Computed values

Crystal  Space group  Case  measured  Method  Remark  Result
LiAcIr₂Ga₂  #164  -  -  r²SCAN  -  highest nuclear quadrupole resonance frequency of iridium 86.5 MHz
Nb3AuN  Cmcm  -  -  r²SCAN  -  main component V_zz of the EFG tensor at Au 30.6 ×10²¹ V/m²; η of the EFG at Au 0.45; unsigned quadrupole coupling constant (QCC) of Au 404 MHz; highest nuclear quadrupole resonance frequency of gold 209 MHz
Ru (0001)/monolayer InSe contact  -  -  -  r2SCAN+rVV10  -  change in E_vac after adding the 2D layer -0.593 eV
La₂CoCuN  #123  -  -  r2SCAN + spin-orbit coupling  -  m_orb(La) for M ∥ c -0.007 μB
MgCoMn₃O₈  #8  -  -  HSE06  -  theoretical band gap 1.86 eV
Ag3FeO4  I-42m  -  -  r²SCAN  -  spin-wave stiffness constant D 719 meV Å²; exchange stiffness constant A_ex 7.4 pJ/m
Ti₂CoIr₂AuAl₂  #115  -  -  r2SCAN + spin-orbit coupling  -  m_orb(Ti) for M ∥ c 0.015 μB; m_orb(Co) for M ∥ c 0.026 μB; Ti orbital magnetic moment (spin quantization axis along a) 0.017 μB; Co orbital magnetic moment (spin quantization axis along a) 0.031 μB
Pt₅AuZn₆  #65  Mössbauer signal from 197Au nuclei  -  r²SCAN  -  quadrupole splitting (QS) at the Au site 2.34 mm/s; main component V_zz of the EFG tensor at Au 22.0 ×10²¹ V/m²; η of the EFG at Au 0.09
SrAuZn₂Al  #107  -  -  r²SCAN  -  main component V_zz of the EFG tensor at Au -6.51 ×10²¹ V/m²; η of the EFG at Au 0.00
cation-ordered rock-salt lithium orthoniobate  -  point defect Cl_O, Wyckoff position 24g (0.12, 0.12, 0.64), chemical potential limit giving the lowest defect formation energy  -  r2SCAN with HSE06 band edges  -  formation energy (charge +1, Fermi level at VBM) -2.00 eV
TlHg2InBr4  P1  -  -  r2SCAN+rVV10  -  η of the EFG at Tl 0.24
Hf4IrPd  P4/mcc  193Ir Mössbauer spectrum  -  r²SCAN  -  quadrupole splitting (QS) at the Ir site -2.84 mm/s; main component V_zz of the EFG tensor at Ir -18.4 ×10²¹ V/m²; η of the EFG at Ir 0.00
Zn₄V₂O₉  #4  point defect Mo_V, Wyckoff 2a (0.04, 0.7, 0.56), at the chemical potential limit that most favors the defect  -  r2SCAN with HSE06 band edges  further charges may be stable  formation energy with the Fermi level at midgap -0.38 eV
CaAuGa₃  #107  -  -  r²SCAN  -  main component V_zz of the EFG tensor at Au -17.6 ×10²¹ V/m²; η of the EFG at Au 0.00
Sr₂Ir₂Cu  #71  -  -  r²SCAN  -  unsigned quadrupole coupling constant (QCC) of Ir 169 MHz; highest nuclear quadrupole resonance frequency of iridium 85.3 MHz
rhombohedral germanium telluride  -  -  bulk modulus 49.9 GPa  LAK, Reuss's bound, as under hydrostatic pressure  -  bulk modulus K 16 GPa